Simulation summary

- Ti4CN (F222): DFT (PBE) (remark: doubtful: it includes the strain energy of another functional's geometry) Ti2N–Ti2C mixing energy (I41/amd endmembers as reference) -9.248 meV per atom